DFT results

crystal	case	functional	remark	result
bcc-Mo bicrystal, asymmetric Σ23 (5 -14 3)/(-5 -13 6), 40.5°, with C interstitial at the boundary	number 1 of 82 candidate sites, most stable first, ranked by a machine-learned force field, solute areal density 0.66 nm⁻²	LAK + Landauer transport	the same calculation in r2SCAN missed its lab check on pure metals' clean boundaries	excess specific resistance relative to the clean boundary 0.031 fΩ m²; RA 1.01 fΩ m²; mean electron reflection probability for incidence from the (5 -14 3) grain 54.5 %; mean electron reflection probability for incidence from the (-5 -13 6) grain 53.7 %; ballistic Landauer conductance per unit area 0.5377 ×10¹⁵ S/m²
Ti impurity at the fcc Cu Σ9 (114)[1-10] symmetric tilt GB	substitutional at Cu site, 3.69 solute atoms/nm²	r²SCAN + Landauer transport	this method missed its lab check on pure metals' clean boundaries; a lower structure may exist; may not be converged	excess specific resistance relative to the clean boundary 0.285 fΩ m²; RA 0.403 fΩ m²; R̄ 31.3 %; ballistic Landauer conductance per unit area 0.7773 ×10¹⁵ S/m²
Zn segregated to the Σ7 (21-30)[0001] symmetric tilt GB in hexagonal close-packed Ru	substitutional at Ru site, 3.28 solute atoms/nm²	r²SCAN + Landauer transport	this method missed its lab check on pure metals' clean boundaries; may not be converged	excess specific resistance relative to the clean boundary 0.219 fΩ m²; RA 0.795 fΩ m²; R̄ 53.8 %; ballistic Landauer conductance per unit area 0.6766 ×10¹⁵ S/m²
interstitial B atom at the (310) boundary of a Σ5 [001] symmetric tilt bicrystal of CsCl-type RuAl	1.18 at/nm² of solute	LAK + Landauer transport	the same calculation in r2SCAN missed its lab check on pure metals' clean boundaries; may not be converged	excess specific resistance relative to the clean boundary -0.32 fΩ m²; RA 2.25 fΩ m²; R̄ 74.6 %; ballistic Landauer conductance per unit area 0.3308 ×10¹⁵ S/m²